DFT results

| crystal | space group | case | method | remark | result |
|---|---|---|---|---|---|
| Yb<sub>2</sub>O<sub>2</sub>Se (ytterbium oxide selenide) | P-3m1 | (0001) face, O termination above Yb | r2SCAN | - | change in distance of the outermost O atoms from the slab midplane on relaxation 0.04 angstrom |
| BaWTeO5F2 | P21/c | F vacancy, site 4e at 0.42 0.03 0.6 | r²SCAN with HSE06 band edges | further charges may be stable | (0/+) donor level above the valence band 3.35 eV; donor ionization energy (0/+) 1.19 eV |
| BS<sub>2</sub> (boron disulfide) | P2<sub>1</sub>/c | O-on-S substitution, 4e position (0.24, 0.03, 0.27), grown under conditions most conducive to this defect | r²SCAN+rVV10 with HSE06 band edges | - | ΔE<sub>f</sub>(q = 0) with the Fermi energy at the VBM 0.50 eV; ΔE<sub>f</sub>(q = -2) with the Fermi energy at the VBM 7.43 eV |
| tetragonal strontium titanium trioxide | - | C diffusing interstitially, 4+ charge state | r2SCAN | this method missed its lab check | migration energy for three-dimensional diffusion 2.12 eV |
| perovskite IrSrO<sub>3</sub>(001) | Pnma | a half-occupied layer of Sr<sub>2</sub>Ir<sub>2</sub> termination above O | r2SCAN | - | surface energy per unit area 1.32 J/m² |
| α-phosphorus(V) nitride(110) | C2/c | a half-occupied layer of P<sub>2</sub>N<sub>4</sub> termination above P, from the bulk band edges | HSE06 | - | E<sub>vac</sub> − E<sub>VBM</sub> 6.96 eV |
| CoSrSi | P4/nmm | - | r²SCAN+rVV10 | - | calculated electronic band gap 0.00 eV |
| Ir<sub>2</sub>MnTe<sub>6</sub>(010) | C2/m | Ir2MnTe6 termination above Ir2MnTe6 | r2SCAN | - | direction-averaged surface stress (tensile positive) -0.2 N/m |
| La<sub>4</sub>N<sub>2</sub>Se<sub>2</sub>S(001) | C2/m | Se termination above La | r2SCAN | - | surface energy per unit area 0.55 J/m² |
| hexagonal La2O3 | P-3m1 | Sr on La's site next to a vacancy of La | r2SCAN | - | association energy for Sr<sub>La</sub> (q = -1) + V<sub>La</sub> (q = -3) -> (Sr<sub>La</sub>-V<sub>La</sub>) (q = -4) (isolated defects minus complex) -0.28 eV |
| ordered Hf<sub>0.5</sub>Zr<sub>0.5</sub>O<sub>2</sub> | Pc | Y-on-Zr substitution complexed with a La-on-Zr substitution, ordered alloy | HSE06 | the host may rearrange around La_Zr–Y_Zr(+2) | M<sub>tot</sub> (q = +2) 2 μB |
| SnZn<sub>2</sub>SiAs<sub>4</sub> | I-4 | Al-on-Sn substitution, defect formation energy minimized over growth conditions | r²SCAN with HSE06 band edges | - | ΔE<sub>f</sub>(q = 0) with the Fermi energy at the VBM 0.49 eV; ΔE<sub>f</sub>(q = -1) with the Fermi energy at the VBM 0.52 eV |
| Ca<sub>2</sub>Ta<sub>2</sub>O<sub>7</sub> (calcium pyrotantalate) | C2/m | Ca-site vacancy | r²SCAN with HSE06 band edges | - | no-phonon line energy for electron trapping by the defect in charge state -1 4.28 eV; Franck–Condon relaxation energy on electron trapping by the -1 charge state 1.51 eV; average phonon energy ⟨ħω⟩ for electron trapping at a defect of charge -1 60 meV; lower bound on the Huang–Rhys factor S for electron capture in charge state -1 25.1; classical electron capture barrier ΔE<sub>b</sub> (initial charge -1) 1.27 eV; luminescence peak if a centre of charge -1 captures an electron radiatively 2.77 eV |
| AuAg<sub>3</sub>Sr<sub>2</sub>(20-1) | Cm | SrAg termination above Au and, on the other side, SrAg termination above Ag | r2SCAN | - | surface energy averaged over both terminations 0.63 J/m²; tensile surface stress averaged over both faces and all in-plane directions 0.4 N/m |
| Ba<sub>2</sub>SiSe<sub>4</sub> | P2<sub>1</sub>/m | Si-site vacancy | HSE06 | - | (4−/2−) transition level above the valence band 2.39 eV; (4−/2−) transition level below the conduction band 0.86 eV |
| MgCd4Te5 | I-4m2 | Cd vacancy, site 4e at 0 0 0.2, in the growth that favours it most | r²SCAN+rVV10 with HSE06 band edges | further charges may be stable | ΔE<sub>f</sub>(q = +2) with the Fermi energy at the VBM 1.66 eV; ΔE<sub>f</sub>(q = 0) with the Fermi energy at the VBM 2.06 eV; ΔE<sub>f</sub>(q = -1) with the Fermi energy at the VBM 2.36 eV; ΔE<sub>f</sub>(q = -2) with the Fermi energy at the VBM 3.06 eV |
| Ti<sub>2</sub>PtBa<sub>4</sub>O<sub>10</sub> | Cmce | F-on-O substitution, 8f position, fractional coordinates 0, 0.23, 0.35, synthesis conditions most favouring the defect | r²SCAN with HSE06 band edges | - | ΔE<sub>f</sub>(q = +1) with the Fermi energy at the VBM -0.91 eV; ΔE<sub>f</sub>(q = 0) with the Fermi energy at the VBM 1.87 eV; ΔE<sub>f</sub>(q = -1) with the Fermi energy at the VBM 4.15 eV |
| TaBa<sub>3</sub>NaO<sub>6</sub> | R-3c | O-site vacancy | r²SCAN with HSE06 band edges | further charges may be stable | PL band width W(300 K) for hole capture by the +1 state 0.55 eV |
| AlZn<sub>3</sub>Nb<sub>2</sub>(01-12) | R-3m | a half-occupied layer of Zn termination above Nb | r2SCAN | - | change in distance of the outermost Zn atoms from the slab midplane on relaxation 0.02 angstrom |
| Ag<sub>3</sub>K<sub>3</sub>As<sub>2</sub> | R-3m | antisite K on the Ag sublattice | r²SCAN+rVV10 with HSE06 band edges | - | N<sub>unpaired</sub> (q = +1) 1; N<sub>unpaired</sub> (q = 0) 0.00 |
| TaN | P-6m2 | In migration by the vacancy mechanism, WC-type, on Ta's site, paired with a vacancy of Ta | r2SCAN | - | E<sub>mig</sub> within the (0 0 1) plane 4.06 eV; highest transition-state energy among solute hops 1.73 eV; three-dimensional diffusion barrier (upper limit) 4.19 eV |
| BaZnBO<sub>3</sub>F | P-6 | O-site vacancy | r²SCAN with HSE06 band edges | further charges may be stable | no-phonon line energy for electron trapping by the defect in charge state +1 2.91 eV; Franck–Condon relaxation energy on electron trapping by the +1 charge state 2.38 eV |
| MnCuSr<sub>2</sub>O<sub>3</sub>S | P4/nmm | - | r2SCAN | - | distance between the nearest manganese and oxygen atoms 1.94 angstrom; distance between the nearest copper and sulfur atoms 2.39 angstrom; distance between the nearest strontium and oxygen atoms 2.45 angstrom |
| CuAu-ordered GaAlAs2 | P-4m2 | interstitial H, in the growth that favours it most | r²SCAN with HSE06 band edges | - | midgap formation energy 2.05 eV |
| monoclinic HfO2 | P21/c | S on O's site | r2SCAN | S_O(+8) may not be converged | metastable (7+/8+) transition level above the valence band 0.43 eV |
| cubic Sc2O3 | Ia-3 | F on O's site next to a vacancy of Sc | PBE0 | the host may rearrange around F_O–v_Sc(+2); the host may rearrange around F_O–v_Sc(+1) | (+/2+) double donor level above the valence band 1.04 eV |
| Zn<sub>4</sub>CdTe<sub>4</sub>S | Imm2 | Li-on-Cd substitution | HSE06 | - | acceptor ionization energy (−/0) 0.05 eV; (−/0) acceptor level below the conduction band 1.97 eV |
| BiSiTe<sub>3</sub>(10-13) | P-31m | Te termination above Te, a half-occupied layer of Si<sub>2</sub>Te<sub>2</sub>, Bi, Te and Te | r²SCAN+rVV10 | - | calculated band gap at the surface 0.95 eV |
| HfBa<sub>4</sub>O<sub>6</sub>(10-11) | R-3c | Ba termination above O, from the bulk band edges | r2SCAN | - | E<sub>vac</sub> − E<sub>VBM</sub> 3.98 eV |
| Ca(OH)Cl (calcium hydroxide chloride) | P6<sub>3</sub>mc | H self-interstitial | HSE06 | - | (−/+) transition level above the valence band 4.17 eV; (−/+) transition level below the conduction band 2.73 eV |
| BaLaRh4 | F-43m | (110) surface, ending in half a plane of Rh over BaLaRh2 | r2SCAN | - | surface energy per unit area 1.30 J/m² |
| Sr<sub>1.1</sub>Ba<sub>1.9</sub>V<sub>2</sub>O<sub>8</sub> | R-3m | random solid solution | HSE06 | - | E<sub>c</sub>(k ≈ (0.38, 0, 1.13)) − E<sub>VBM</sub> 5.43 eV; band gap to the lowest conduction state at the zone centre (Γ) 5.62 eV |